Computed values

Sb3SeS2 in P1 / OFR2 (remark: doubtful: it includes the strain energy of another functional's geometry) / energy of mixing from SbSe and SbS in the Imm2 structure: 3.428 meV/atom